perovskite CaTiO3 with 1 Sc_Ti and 1 Nb_Ti substitutions in 8 formula units, lowest-energy configuration found, zero stress, space group P1, pseudocubic axes with a ≤ b ≤ c by DFT-LDA (remark: not checked against measurements; the cell is polar, so this may be a frozen ferroelectric's response; includes local shifts around the defects) → ionic dipole moment per unit volume from formal charges 3.9 μC cm⁻²
wz-Al0.75Sc0.25N with a cation-site In concentration of 8.33%, fully relaxed, single Al32Sc12In4N48 SQS by DFT-LDA (remark: the same calculation in r2SCAN+rVV10 missed its lab check) → in-plane optical dielectric constant (perpendicular to c) 5.33, electronic contribution-only relative permittivity ε_∞,33, 3 ∥ c 5.61
amorphous mixed oxide of indium, gallium and zinc in the atomic proportions 1:3:2, Ga atom (neighbours O at 1.87, 1.89 and 1.90 Å; H at 1.56 Å; nearest metal Ga at 2.93 Å; 1.56 Å from the defect) at an O vacancy holding two H (charge +2; as one H on metal and a hydroxyl; the missing O was bonded to 1 In, 1 Ga and 2 Zn; nearest metals Ga at 1.7 Å, Zn at 2.1 Å, Zn at 2.3 Å, In at 2.8 Å and Ga at 3.5 Å) by r2SCAN ΔSCF (remark: not checked against measurements; a learned potential made the glass; without the cell's charged background, about 0.2 eV higher per unit of positive charge) → ΔE_B(Ga 2p) with respect to the pristine-film Ga average 0.74 eV
interstitial H near the interface of pseudomorphic Si0.5Ge0.5 on Si(001), 1.4 Å into the Si0.5Ge0.5 from interface 1, bonded to 1 Ge + 1 Si at charge +1, bonded to 1 Si at charge -1, Fermi level at the VBM of Si0.5Ge0.5, against H2 molecules by HISS (remark: one site in one model; not checked against measurements) → formation energy of the defect with charge q = 0 1.92 eV, formation energy of the defect with charge q = -1 2.09 eV
wurtzite AlN (P63mc), Ga on Al's site next to interstitial H, charge +1, Cs symmetry by PBEsol at r2SCAN's lattice (remark: the structure may be metastable in r2SCAN) → H-N bond distance at the defect site 1.022 Å, d(H···N) from the defect H to the closest acceptor it faces 2.501 Å
the aqueous cleavage of the Ge-O bond of Ge(OH)3-OSi(OH)3 (a cluster model of SiGe's oxide) by HF2⁻, 3 further explicit waters, etchant at 1 mol/L, an alternative to the lowest path found, associative path by ωB97M-V/SMD//B3LYP-D4 (remark: this method missed its lab check; the vibrations don't confirm a saddle) → Gibbs energy of activation at 25 °C taken as the largest increase from the reactants or any preceding minimum 35.6 kJ mol⁻¹
Mo(110) surface carrying 4.8 adsorbed chlorine atoms per nm², with no termination before adsorption, reaction Cl(g) → Cl(surface), surface area of 0.84 nm² per cell by rev-vdW-DF2//r2SCAN+rVV10 (remark: r2SCAN+rVV10 missed its lab check) → mean differential reaction energy over the range from zero to this coverage -4.42 eV
wurtzite GaN (P63mc), Ni on Ga's site, neutral, 3 unpaired electrons, 1e20 defects/cm³, averaged over directions by r2SCAN + T-matrix and Boltzmann transport (remark: this method missed its lab check; leaves out scattering by the defect's spin or reorientation) → lattice contribution to thermal conductivity at 300 K including boundary scattering with L_b = 20 nm 20.4 W/mK, lattice contribution to thermal conductivity at 300 K including boundary scattering with L_b = 100 nm 56.9 W/mK, lattice contribution to thermal conductivity at 300 K including boundary scattering with L_b = 1000 nm 132 W/mK
Li single atom + V_S(top) in free-standing 1T-ZrS2 monolayer by rev-vdW-DF2 on r2SCAN+rVV10 geometries (remark: the same calculation in r2SCAN+rVV10 missed its lab check) → −ΔE_ads at the most stable site, relative to the free atom 2.95 eV, E_TS (through-sheet penetration, free atom = 0) -0.93 eV, ΔE at the most stable site, relative to an adatom on the defect-free sheet 0.08 eV, energy relative to an adatom on the pristine sheet at the transition state for passing through 2.10 eV
single V atom on freestanding pristine monolayer WSe2 in the 1H phase by rev-vdW-DF2 on r2SCAN+rVV10 geometries (remark: not checked against measurements; the top is a crossing of two electronic states; a trap on the path costs more to leave; assumes that the spin changes freely) → through-sheet diffusion barrier from where the atom lands 1.10 eV
polar Pca2₁ HfO2 with cation-site fractions of 3.12% La and 3.12% Ta, stress-free, one Hf30LaTaO64 SQS, homogeneous ferroelectric reversal, oxygen shifting across the cation planes via the Pbcm phase by r²SCAN (remark: the same calculation in r2SCAN+rVV10 missed its lab check; real films switch at far lower fields) → forward intrinsic coercive field (maximum-slope estimate from the switching path) 18.6 MV/cm, backward intrinsic coercive field (maximum-slope estimate from the switching path) 19.3 MV/cm
cleavage of the MoCl–H bond in gas-phase MoHCl by PBE0-D3(BJ)//ωB97X-D3(BJ) (remark: not checked against measurements) → bond dissociation energy (BDE) at 0 K 2.36 eV
monoclinic OsSi2 (C2/m), r²SCAN geometry, b < c < a setting by r2SCAN with spin–orbit coupling (remark: it has a gap, or nearly one, in some functional, so may be no metal) → product of bulk resistivity and electron mean free path ρ_0λ (constant λ, conductivity averaged over directions) 148 ×10⁻¹⁶ Ω m²
ZrO2(-111) (monoclinic, clean surface), Cl atom (bonded to O of the surface) of reacted Cl2 (split into Cl (on O) and Cl (on Zr)), θ = 0.75 nm⁻² by r2SCAN on r2SCAN+rVV10 geometries (remark: other products may be lower) → ground-state partial charge on Cl from Bader analysis 0.18 e
Si (Fd-3m), ordered C-for-Si substitution (1 per 8 Si sites), electrically neutral P-43m cell of Si7C, tensile test along [111], fully relaxed apart from the imposed strain by RPBE → tensile stress (true) at 11.9% extension 16.2 GPa, tensile stress (true) at 12.5% extension 16.1 GPa, tensile stress (true) at 13.1% extension 15.5 GPa, tensile stress (true) at 13.8% extension 15.0 GPa, tensile stress (true) at 15% extension 12.8 GPa
the reaction CH2C(C)C(C)CHCHCC* → CH2C(C)C(C)CHCHC* + C* on Ru(0001) by rev-vdW-DF2 (remark: this method missed its lab check) → activation barrier relative to the adsorbed reactant 0.97 eV